Computed values

Compound & System & Method & Remark & Bond length averaged over the stretching bonds [Å] \\
\hline
amorphous SiO2 with 4.1 OH per nm² & band of the Hf-N stretch of N bonded to two C and Hf (mixed with the rock of CH3 bonded to C; the higher in wavenumber of 2 such; one mode per cell) at the reacting site before the step O-H* + (O)2Hf(NEtMe)2* → (O)3Hf(NEtMe)* + HNEtMe (earlier: Hf(NEtMe)4 binds at O-H and loses NEtMe as HNEtMe, then the grafted group loses NEtMe as HNEtMe to another O-H), 1.5 nm² cell & GGA-PBEsol & one small patch, and a learned potential made the glass & 1.982 \\